{"formula": "Au1 In1 Ni1 Rh1", "sg": "F4̄3m", "case": "neutral V_Au center, simulation box of 32 atoms", "xc": "r2SCAN", "mean outward shift of the defect site's first shell of neighbours [Å]": -0.033, "largest shift of a host atom [Å]": 0.073}
{"formula": "ZrSn2Se6", "sg": "P-3m1", "case": "neutral Sn-on-Zr antisite, 36-atom cell", "xc": "r²SCAN+D3(BJ)", "mean outward shift of the defect site's first shell of neighbours [Å]": 0.029, "largest shift of a host atom [Å]": 0.029}
{"formula": "C5 Cr2 Hf2 Nb1", "sg": "R3m", "case": "neutral V_Hf center (site 2 of 2), simulation box of 40 atoms", "xc": "r2SCAN", "mean outward shift of the defect site's first shell of neighbours [Å]": 0.074, "largest shift of a host atom [Å]": 0.083}
{"formula": "Ir2 Ta1 Ti1", "sg": "P4/mmm", "case": "neutral V_Ti center, simulation box of 32 atoms", "xc": "r2SCAN", "mean outward shift of the defect site's first shell of neighbours [Å]": -0.039, "largest shift of a host atom [Å]": 0.192}
{"formula": "Cr6 Mg1 P4", "sg": "P6̄m2", "case": "neutral V_P center (9-fold site), simulation box of 33 atoms", "xc": "PBEsol", "mean outward shift of the defect site's first shell of neighbours [Å]": -0.194, "largest shift of a host atom [Å]": 0.292}
{"formula": "Mg1 S5 Se1 Zn5", "sg": "Pm", "case": "neutral V_S center (site 5 of 5), simulation box of 24 atoms", "xc": "HSE06", "mean outward shift of the defect site's first shell of neighbours [Å]": -0.161, "largest shift of a host atom [Å]": 0.559}
{"formula": "Br3 Hg2 Te1", "sg": "P2₁/c", "case": "neutral V_Hg center (4-fold site), simulation box of 24 atoms", "xc": "r²SCAN+D3(BJ)", "mean outward shift of the defect site's first shell of neighbours [Å]": 0.139, "largest shift of a host atom [Å]": 1.273}
{"formula": "Cd1 S1 Se1 Zn1", "sg": "Pm", "case": "neutral V_S center (site 4 of 4), simulation box of 32 atoms", "xc": "HSE06", "mean outward shift of the defect site's first shell of neighbours [Å]": -0.191, "largest shift of a host atom [Å]": 0.531}
{"formula": "Au1 Co2 V2", "sg": "P4/mbm", "case": "neutral Vac_Au center, simulation box of 30 atoms", "xc": "r2SCAN", "mean outward shift of the defect site's first shell of neighbours [Å]": -0.041, "largest shift of a host atom [Å]": 0.149}
{"formula": "In1 Mg1 Rh1 Zr1", "sg": "F4̄3m", "case": "neutral V_Zr center, simulation box of 32 atoms", "xc": "r2SCAN", "mean outward shift of the defect site's first shell of neighbours [Å]": -0.453, "largest shift of a host atom [Å]": 0.962}
{"formula": "Cu4 Ga1 P10", "sg": "R3m", "case": "neutral V_P center (site 2 of 4), simulation box of 30 atoms", "xc": "r2SCAN", "mean outward shift of the defect site's first shell of neighbours [Å]": 0.003, "largest shift of a host atom [Å]": 0.557}
{"formula": "BaAg2Sn3", "sg": "P6/mmm", "case": "neutral Ag vacancy, 36-atom cell", "xc": "r2SCAN", "mean outward shift of the defect site's first shell of neighbours [Å]": -0.043, "largest shift of a host atom [Å]": 0.147}
{"formula": "AuCuIn2Sn4", "sg": "P3m1", "case": "neutral In-on-Sn antisite (next to 3 Cu), 32-atom cell", "xc": "PBEsol", "mean outward shift of the defect site's first shell of neighbours [Å]": 0.024, "largest shift of a host atom [Å]": 0.056}
{"formula": "Fe9 Mo2 Sc1", "sg": "R3̄m", "case": "neutral V_Mo center, simulation box of 36 atoms", "xc": "PBEsol", "mean outward shift of the defect site's first shell of neighbours [Å]": -0.021, "largest shift of a host atom [Å]": 0.109}
{"formula": "Hf3FeCo2", "sg": "P-3m1", "case": "neutral Hf-on-Fe antisite, 36-atom cell", "xc": "r2SCAN", "mean outward shift of the defect site's first shell of neighbours [Å]": 0.112, "largest shift of a host atom [Å]": 0.119}
{"formula": "La1 Se1 Sn1", "sg": "P4/nmm", "case": "neutral Sn_La center, simulation box of 24 atoms", "xc": "r2SCAN", "mean outward shift of the defect site's first shell of neighbours [Å]": 0.014, "largest shift of a host atom [Å]": 0.036}
{"formula": "Rb2PdI2Br4", "sg": "I4/mmm", "case": "neutral Rb vacancy, 36-atom cell", "xc": "r2SCAN", "mean outward shift of the defect site's first shell of neighbours [Å]": 0.190, "largest shift of a host atom [Å]": 0.309}
{"formula": "Al1 As7 Ga6", "sg": "Imm2", "case": "neutral V_Ga center (site 3 of 3), simulation box of 28 atoms", "xc": "r2SCAN", "mean outward shift of the defect site's first shell of neighbours [Å]": -0.171, "largest shift of a host atom [Å]": 0.265}
{"formula": "Au4 Ca3 Ge2", "sg": "C2/m", "case": "neutral V_Ge center, simulation box of 36 atoms", "xc": "r2SCAN", "mean outward shift of the defect site's first shell of neighbours [Å]": 0.096, "largest shift of a host atom [Å]": 0.246}
{"formula": "N4 Ta1 Zr3", "sg": "R3̄m", "case": "neutral V_Zr center (site 1 of 2), simulation box of 32 atoms", "xc": "r2SCAN", "mean outward shift of the defect site's first shell of neighbours [Å]": 0.103, "largest shift of a host atom [Å]": 0.152}
{"formula": "O6 Ti3 V1", "sg": "Pm", "case": "neutral Vac_O center (site 5 of 6), simulation box of 30 atoms", "xc": "PBEsol", "mean outward shift of the defect site's first shell of neighbours [Å]": 0.054, "largest shift of a host atom [Å]": 0.176}
{"formula": "Pt4 Sr3 Zn4", "sg": "I4̄2m", "case": "neutral V_Sr center, simulation box of 33 atoms", "xc": "PBEsol", "mean outward shift of the defect site's first shell of neighbours [Å]": -0.050, "largest shift of a host atom [Å]": 0.185}
{"formula": "Ge1 Y2 Zn3", "sg": "Fmmm", "case": "neutral V_Y center (next to 4 Ge and 8 Zn), simulation box of 36 atoms", "xc": "r2SCAN", "mean outward shift of the defect site's first shell of neighbours [Å]": -0.018, "largest shift of a host atom [Å]": 0.094}
{"formula": "La8 Pd5 Pt1", "sg": "I4̄", "case": "neutral V_La center (next to 3 Pd), simulation box of 28 atoms", "xc": "r2SCAN", "mean outward shift of the defect site's first shell of neighbours [Å]": 0.375, "largest shift of a host atom [Å]": 1.441}